DFT results

## Ga3AlSb4 [P-4m2]
DFT (PBEsol) results
cell volume per atom: 29 Å3/atom

## BaLaCo2O6 [P4/mmm], -1% isotropic strain within the (001) plane
MACE-MPA-0 (machine-learned potential) results
energy relative to the unstrained structure: 0.986 meV per atom
⟨σ∥⟩ (tension positive): -1.326 GPa

## WMoSSe3 [P3m1], -1% isotropic strain within the (0001) plane
PBE+D3(BJ) results
energy relative to the unstrained structure: 3.114 meV per atom
⟨σ∥⟩ (tension positive): -2.522 GPa

## LiGaMo2O8 [P-1], -2.4% isotropic strain within the (010) plane
HSE06 hybrid DFT results
computed bandgap: 4.7 eV

## InP2N3 [P6/mmm]
DFT-LDA results
electronic density of states near the Fermi level (within about 0.4 eV): 0.214 states/eV per atom

## GaPO4 [I-4], lattice fixed to that of AlPO4
r2SCAN meta-GGA results
Voigt–Reuss–Hill shear modulus: 20.27 GPa
VRH Young's modulus: 47.54 GPa
elastic constant C11: 60.34 GPa
elastic constant C12: -12.86 GPa
elastic constant C13: 19.49 GPa

## Ga2B3P5 [Imm2], -2.4% uniaxial strain along [001]
HSE06@PBE results
computed bandgap: 1.2 eV

## SnO [Pmn21], -2% biaxial strain in the (010) plane
r2SCAN+rVV10 results
electron effective mass: 0.32 m₀

## Y2HfSiO7 [Cm], uniaxial strain ∥ [001]: +1%
PBE0@PBE results
computed bandgap: 7.2 eV

## YTlO3 [R32]
DFT (PBE) results
hole effective mass mh* harmonically averaged over directions: 1.906 m₀

## CaF2 [P4/mmm]
PBE+D3(BJ) results
total-energy difference E − E_Pnma: 237.8 meV per atom

## CoNiSi2 [Pmm2], +1.5% shear, axes [001] and [010]
DFT (PBE) results
electronic density of states near the Fermi level (within about 0.2 eV): 0.371 states/eV per atom
average Fermi velocity: 3.922 10⁵ m/s
spin polarisation of the electronic states near the Fermi level: -30.16 %
maximum atom-resolved spin moment: 0.351 μB
energy relative to the unstrained structure: 1.095 meV per atom
shear stress σs: 2.026 GPa

## LaLuO3 [P3m1]
SevenNet-l3i5 (machine-learned potential) results
cell volume per atom: 15 Å3/atom

## InBPAs [P3m1]
PET-MAD-S 1.6 (machine-learned potential) results
remark: without LO-TO splitting
ω_max(Γ): 687 cm^-1

## ErMn2Ga2Al8 [Cmcm]
DFT (PBE) results
ΔEf: -0.3 eV/atom

## Ge3Si [P63mc]
r2SCAN meta-GGA results
wavenumber of the lowest-lying optical phonon at the Brillouin zone centre (negative if imaginary): 54.66 cm^-1

## GeZr4O10 [I4/mmm], at 12 GPa
DFT (PBEsol) results
cell volume per atom: 10 Å3/atom

## GeSiO4 [P2_1], -1.2% isotropic strain within the (100) plane
TPSS results
electron effective mass: 0.60 m₀

## GeSi4C5 [I-4], lattice fixed to that of SnSi4C5
GLLB-SC results
hole effective mass mh* harmonically averaged over directions: 0.465 m₀

## VNbO4 [Cmmm]
WC results
cell volume per atom: 11 Å3/atom

## CsCl-type AgCd
PBEsol+D3(BJ) results
computed bandgap: 0.0 eV
experiment: band gap 0 eV (metallic, no gap)

## WFeCo2P2 [Pmc2_1], -4.5% isotropic strain within the (001) plane
DFT (PBE) results
remark: doubtful
energy relative to the unstrained structure: 59.54 meV per atom

## Sr2Cu3O4Br2 [I4/mmm]
DFT (PBE) results
total magnetic moment per atom: 0.1 Bohr magnetons per atom

## PbFeCO4 [Cmce]
r2SCAN meta-GGA results
total magnetic moment per atom: 0.0 Bohr magnetons per atom